Simulation summary

Zr3SSe5 (space group No. 156), under 4 GPa pressure; PET-OMAD-S+D3(BJ) (machine-learned potential) (remark: without LO-TO splitting); top zone-centre optical mode 346 1/cm